According to binary-encounter-Bethe (BEB) theory on G0W0 levels//ωB97X-D3(BJ), gaseous AlF2 (name: aluminium difluoride) (remark: not checked against measurements) has an electron energy at the peak of the ionization cross section of 94 eV. According to binary-encounter-Bethe (BEB) theory on G0W0 levels//ωB97X-D3(BJ), gaseous SnHI3 (name: hydridotriiodotin) (remark: not checked against measurements) has an electron energy at the peak of the ionization cross section of 52 eV. According to binary-encounter-Bethe (BEB) theory on G0W0 levels//ωB97X-D3(BJ), gaseous CH2FO (name: fluoromethoxy radical) (remark: not checked against measurements) has an electron energy at the peak of the ionization cross section of 102 eV. According to binary-encounter-Bethe (BEB) theory on G0W0 levels//ωB97X-D3(BJ), gaseous AlMeBr2 (name: dibromo(methyl)aluminium) (remark: not checked against measurements) has an electron energy at the peak of the ionization cross section of 62 eV. According to binary-encounter-Bethe (BEB) theory on Hartree-Fock orbitals with an ωB97M-V threshold, gaseous SbCl2(NHtBu) (name: (tert-butylamido)dichloroantimony) (remark: not checked against measurements) has an electron energy at the peak of the ionization cross section of 72 eV. At the binary-encounter-Bethe (BEB) theory on G0W0 levels//ωB97X-D3(BJ) level, gaseous Si(NiPr2) (name: (diisopropylamido)silicon) (remark: not checked against measurements) shows an electron energy at the peak of the ionization cross section of 68 eV. At the binary-encounter-Bethe (BEB) theory on G0W0 levels//ωB97X-D3(BJ) level, gaseous BEt3 (name: triethylborane) (remark: not checked against measurements) shows an electron energy at the peak of the ionization cross section of 71 eV. According to binary-encounter-Bethe (BEB) theory on G0W0 levels//ωB97X-D3(BJ), gaseous Al(O)H (name: hydridooxoaluminium) (remark: not checked against measurements) has an electron energy at the peak of the ionization cross section of 68 eV. At the binary-encounter-Bethe (BEB) theory on G0W0 levels//ωB97X-D3(BJ) level, gaseous GeHFCl (name: chlorofluorogermyl radical) (remark: not checked against measurements) shows an electron energy at the peak of the ionization cross section of 76 eV. According to binary-encounter-Bethe (BEB) theory on G0W0 levels//ωB97X-D3(BJ), gaseous GeHF (name: fluorogermylene) (remark: not checked against measurements) has an electron energy at the peak of the ionization cross section of 75 eV. At the binary-encounter-Bethe (BEB) theory on G0W0 levels//ωB97X-D3(BJ) level, gaseous InMeCl2 (name: dichloro(methyl)indium) (remark: not checked against measurements) shows an electron energy at the peak of the ionization cross section of 72 eV. According to binary-encounter-Bethe (BEB) theory on Hartree-Fock orbitals with an ωB97M-V threshold, gaseous P(NHMe)3 (name: tris(methylamino)phosphine) (remark: not checked against measurements) has an electron energy at the peak of the ionization cross section of 75 eV. At the binary-encounter-Bethe (BEB) theory on G0W0 levels//ωB97X-D3(BJ) level, gaseous SnCl2(NCMe) (name: (acetonitrile)dichlorotin) (remark: not checked against measurements) shows an electron energy at the peak of the ionization cross section of 66 eV. At the binary-encounter-Bethe (BEB) theory on G0W0 levels//ωB97X-D3(BJ) level, gaseous SnCl4(OMe2) (name: tetrachloro(dimethyl ether)tin) (remark: not checked against measurements) shows an electron energy at the peak of the ionization cross section of 70 eV. At the binary-encounter-Bethe (BEB) theory on G0W0 levels//ωB97X-D3(BJ) level, gaseous SnMe3(SiCl3) (name: trimethyl(trichlorosilyl)tin) (remark: not checked against measurements) shows an electron energy at the peak of the ionization cross section of 66 eV. At the binary-encounter-Bethe (BEB) theory on G0W0 levels//ωB97X-D3(BJ) level, gaseous BMe3(NHMe2) (name: (dimethylamine)trimethylboron) (remark: not checked against measurements) shows an electron energy at the peak of the ionization cross section of 71 eV.